Task: estimate the r²SCAN, for the best-conducting or the mean polarisation result for monoclinic magnesium zirconium nitride MgZr<sub>2</sub>N<sub>3</sub> in C2/m.
Answer: energy of the lowest plasmon for the best-conducting or the mean polarisation 1.88 eV